Computed values

GdGa3O6 (R3, #146), [0001] axis strained uniaxially by -2.4% / RS-DDH / magnetic moment per atom: 0.70 μB/atom
BeCdSi2As4 (I-4) / WC / atomic volume: 21.2 Å3/atom
VRh (Cmmm), +4.5% biaxial strain in the (100) plane, other dimensions held / GGA-PBEsol (remark: without LO-TO splitting) / maximum zone-center phonon frequency (no LO-TO splitting): 279 cm^-1
Ca2Pd3As (R-3m, #166) / WC / density of electronic states g(E) within roughly 0.2 eV on either side of the Fermi level: 0.434 states/eV per atom
LaSeO3H (P21/m) / HSE / theoretical lowest direct band-gap energy E_dir: 4.262 eV
Mg6TiO8 (Fm-3m), +1.5% uniaxial strain along [001], other dimensions held / GGA-PBEsol / E_strained − E_unstrained: 1.490 meV/atom / uniaxial normal stress (compression negative): 3.499 GPa
SrNiIn3 (Fmm2, #42) / r²SCAN / theoretical band gap: 0.00 eV
Ti4Mo (C2/m, #12) / HSE (remark: doubtful: it includes the strain energy of another functional's geometry) / formation enthalpy: -0.01 eV atom⁻¹
MgCd3S3Se (Cm, #8) / vdW-DF-C09 / directionally averaged hole effective mass (harmonic mean): 0.350 m_e
Ca2Ir (Fm-3m) / PET-OMAD-S (machine-learned potential) / longitudinal wave speed cL in a polycrystal: 3.727 km/s / shear sound speed (polycrystalline): 1.932 km/s / θD^el: 217.9 K
Cd4STe3 (R3m, #160) / Stillinger-Weber (force field) (remark: without LO-TO splitting) / maximum zone-center phonon frequency (no LO-TO splitting): 333 cm^-1
GeSi6C (P3m1, #156), biaxial ε∥ = +1.5%, (0001) plane / PET-MAD-S 1.6 (machine-learned potential) / atomic volume: 18.4 Å3/atom